formula & space group & case & functional & remark & vacuum work function [eV] & experiment \\
\hline
Se & Cmcm & (001)-oriented surface, 11.3 Å film & PBEsol+D3(BJ) & - & 4.7 & Se (phase not stated): work function 5.9 eV (clean surface in vacuum) \\
AgCoF$_{4}$ & Cmmm & (010)-oriented surface, 3.6 Å film & DFT (PBEsol) & not the ground state & 6.8 & - \\
TiMoSe4 & C2/m & sheet, 1 layer & optB86b-vdW & - & 5.8 & - \\
RuIr$_{3}$ & P4/mmm & (110)-oriented surface, 3.8 Å film & mBEEF & - & 5.7 & - \\
WMoSi2 & P4mm & (110) surface, 11.2 Å film & MS-PBEl & - & 4.4 & - \\
PtTa$_{2}$S$_{6}$ & C2/m & sheet, 1 layer & r2SCAN meta-GGA & - & 5.7 & - \\
Nb & Fd$\bar{3}$m & (111)-oriented surface, 6.6 Å film & HSEsol & - & 4.5 & Nb (bcc, Im-3m): work function 4.36 eV (single crystal, (111) face) \\
WGe$_{2}$ & I4/mmm & (101)-oriented surface, 9.2 Å film & HSE06 hybrid DFT & - & 4.9 & - \\
Sr$_{4}$RhAg & - & (010) film, about 14 Å thick (on the ordered crystal's own axes), with La for the outermost Sr & HSE06 hybrid DFT & - & 2.8 & - \\
PdCuZnAl & P4mm & (110)-oriented surface, 8.6 Å film & DFT-LDA & - & 4.9 & - \\
TaPtTe$_{5}$ & Cmcm & sheet, 1 layer & r2SCAN+D3(BJ) & doubtful & 4.9 & - \\
IrSnSe & P2$_{1}$/c & (110)-oriented surface, 8.6 Å film & DFT-LDA & - & 5.3 & - \\
Ti$_{2}$Pd & - & (101) film, about 12 Å thick, with Bi for the outermost Ti & optPBE-vdW & - & 4.5 & - \\
Ru$_{4}$CoAl$_{5}$ & P4/mmm & (110)-oriented surface, 8.3 Å film & N12 & - & 4.6 & - \\
MnSi$_{2}$ & - & (001) film, about 15 Å thick, with Sn for the outermost Si & HSE06 hybrid DFT & doubtful & 4.7 & - \\
Ca$_{2}$Rh$_{2}$Zn & C2/c & (100)-oriented surface, 14.1 Å film & r2SCAN meta-GGA & - & 3.0 & - \\